Calculations on a freestanding (100)-oriented tetragonal Hf0.5Zr0.5O2 (P42/nmc) thin film with a thickness of 7 cation layers (indexed on a 3.6 × 3.6 × 5.2 Å cell, Hf and Zr in alternate planes, bare) with r2SCAN+rVV10 (remark: not checked against measurements; the film left that phase as it relaxed, and what it became depends on the search) yield a cation Bader charge averaged over cation layer 1 on both sides (layer 1 = outermost) of 2.61 e, a cation Bader charge averaged over cation layer 2 on both sides (layer 1 = outermost) of 2.65 e, a cation Bader charge averaged over cation layer 3 on both sides (layer 1 = outermost) of 2.66 e and a cation Bader charge averaged over cation layer 4 on both sides (layer 1 = outermost) of 2.70 e.